DFT results

[LDA+U] barium titanium oxide (Ba2TiO4) in #14: computed widest DOS gap near the Fermi level EF = 4.087 eV, computed ε(lowest unoccupied) − ε(highest occupied) = 4.087 eV
[DFT-PBEsol] ruthenium nickel silicide (RuNi3Si4) in #146, neutral Ni on the Ru site, supercell size: 32 atoms: density of states within about 0.4 eV of the Fermi energy = 0.307 states/eV per atom
[DFT-r2SCAN] nickel copper antimonide (NiCuSb2) in #164: E_form = -0.14 eV/atom
[rMS-RPBEl] ordered Ta0.1Nb0.9 in #123: density of states within about 0.2 eV of the Fermi energy = 1.519 states/eV per atom
[DFT-PBEsol] ordered Cd0.75Zn0.25S0.75Se0.25 in #38, neutral native Cd interstitial, supercell size: 32 atoms: computed widest DOS gap near the Fermi level EF = 0.228 eV, computed ε(lowest unoccupied) − ε(highest occupied) = 0.228 eV
[MACE-MPA-0 (machine-learned potential)] Fe-Rh-Au-Al compound Fe2Rh3Au3Al4 in #139 (remark: doubtful: it relaxed to a cell whose proportions differ from the given one's by over 8%): θD from elastic constants = 296.2 K
[DFT-HSE06] niobium sulfide (Nb5S2) in #139, (110) surface plane, film 4.7 angstroms in thickness: computed energy gap = 0.00 eV
[vdW-DF-cx] Al (11-20) in #166, film 11.4 angstroms in thickness: E_vac − EF = 3.97 eV [measured: Al (Fm-3m): work function = 4.1 eV (metal in Al-SiO2-Si contact)]
[DFT-HSE06] Hf-Ti-Bi compound HfTiBi in #62, neutral Bi vacancy, supercell size: 24 atoms: density of states within about 0.4 eV of the Fermi energy = 0.583 states/eV per atom
[DFT-HSE06] Mg-Hf-Ir compound MgHfIr2 in #123: computed energy gap = 0.00 eV
[r2SCAN0] γ-TeO2 in P212121: computed widest DOS gap near the Fermi level EF = 5.205 eV, computed ε(lowest unoccupied) − ε(highest occupied) = 5.205 eV [measured: TeO2 (amorphous): optical gap = 3.79 eV (bulk glass)]
[r2SCAN+SOC] PdAl in P213, Ga substituting for Al, 1 in 16: density of states within about 0.4 eV of the Fermi energy = 0.261 states/eV per atom
[N12] hafnium gold nitride (Hf3AuN) in #166, P substituting for N, 1 in every 7 substituted: density of states within about 0.4 eV of the Fermi energy = 0.545 states/eV per atom
[DFT-r2SCAN] Al3As2Sb in Pmn21, Si substituting for Al (next to 4 As), 1 in 12 (remark: doubtful): substitution energy = 2.17 eV
[SOGGA] Rh-Ru-Ni compound RhRu3Ni2 in #6: density of states within about 0.4 eV of the Fermi energy = 1.339 states/eV per atom
[DFT-HSE06] BeP2 in C2/c, Au substituting for P (site 4 of 5), 1 in 32: computed widest DOS gap near the Fermi level EF = 1.249 eV, computed ε(lowest unoccupied) − ε(highest occupied) = 1.249 eV
[DFT-r2SCAN] francium rubidium silver antimonide (FrRb2Ag3Sb2) in #166: computed widest DOS gap near the Fermi level EF = 1.445 eV, computed ε(lowest unoccupied) − ε(highest occupied) = 1.445 eV
[DFT-r2SCAN] ordered Cd0.75Zn0.25S in #38, neutral O in an interstitial position, supercell size: 32 atoms: maximum atomic displacement in the host lattice = 0.549 angstrom
[DFT (LDA)] ordered W0.25Mo0.75S1.5Te0.5 in #187, neutral native Mo interstitial, supercell size: 36 atoms (remark: doubtful: the cells may differ in a second way, such as a distortion that only some of them made, so their differences needn't come from the stated change): net spin magnetisation per cell = 0.455 μ_B, largest atomic spin magnetic moment = 0.121 μ_B
[HISS+SOC] RuSbAs (001) in #14, film 11.4 angstroms in thickness: computed energy gap = 0.00 eV
[DFT-HSE06] Ta12Cr in R-3m, (10-11) surface, 4.6 Å film (remark: doubtful: it includes the strain energy of another functional's geometry): surface energy γ = 2.67 J m-2
[DFT-PBEsol] Al2Cu2PtIrTi2 in #115, neutral Cu vacancy (site 1 of 2), 32-atom supercell, referenced to the pure elements: defect formation enthalpy ΔHf = 0.33 eV
[r2SCAN+rVV10] Ni2La2GeAs in #187, Si substituting for Ge, 1 in every 4 substituted: density of states within about 0.4 eV of the Fermi energy = 0.656 states/eV per atom
[DFT-PBEsol] Ag3Cu in P4/mmm: E_form = 0.05 eV/atom